Computed values

According to GLLB-SC, CdBH5 in C2/c (-0.5% biaxial strain in the (001) plane) has an average electron effective mass of 0.65 m_0. According to DFT-PBEsol, Pb$_{2}$ScBiO$_{6}$ in R-3 (+0.75% uniaxial strain along [0001]) has a calculated minimum direct energy gap of 1.343 eV. At the DFT-r2SCAN level, Nb5MoPt4 in P4/mmm shows an E$_{form}$ of -0.42 eV atom⁻¹. At the DFT-PBEsol level, Ba$_{2}$ScSe$_{4}$ in I4/mmm shows a volume per atom of 29.9 Å^3/atom. At the PET-OMat-S (machine-learned potential) level, Al3PAsSb in P3m1 shows a G$_{H}$ of 34.26 GPa, a Young's modulus (Voigt–Reuss–Hill average) of 86.80 GPa, a single-crystal elastic constant C11 of 109.7 GPa, a single-crystal elastic constant C12 of 36.73 GPa, a single-crystal elastic constant C13 of 34.85 GPa and a single-crystal elastic constant C33 of 126.8 GPa. At the DFT-r2SCAN level, RuCoPt₂Al₆ in P3m1, trigonal shows a single-crystal elastic constant C33 of 295.1 GPa, a single-crystal elastic constant C44 of 72.34 GPa, a Poisson's ratio ν$_{H}$ in the Hill approximation of 0.304, a longitudinal wave speed c$_{L}$ in a polycrystal of 5.764 km s⁻¹, a S-wave velocity of the polycrystalline material of 3.061 km s⁻¹ and a Debye temperature (elastic) of 411.6 K. At the MACE-MPA-0 (machine-learned potential) level, Nb$_{3}$Ta$_{2}$Mo$_{4}$ in P-3m1 shows a volume per atom of 17.0 Å^3/atom. At the SevenNet-0 (machine-learned potential) level, Sr$_{3}$MoS$_{6}$ in C2/m (remark: doubtful: it relaxed to a cell whose proportions differ from the given one's by over 8%) shows a volume per atom of 25.5 Å^3/atom.